Compound	Space group	Functional	Result
ZrTaCN	P4/mmm	r2SCAN	ρ 10.68 g/cm^3; decomposition energy (negative if stable) 88 meV atom⁻¹; cohesive energy 7.74 eV per atom; density of states at the Fermi energy 0.32 per eV per atom
In2V3Cl8	R-3m	HSE06	computed minimum direct energy gap 2.86 eV
AlBiS$_{3}$	Pm	r2SCAN+rVV10	ρ 4.66 g/cm^3; decomposition energy (negative if stable) 26 meV atom⁻¹; cohesive energy 3.93 eV per atom
AsGe$_{23}$O$_{72}$Si$_{11}$Tl	P1	r2SCAN	average volume per atom 15 Å3/atom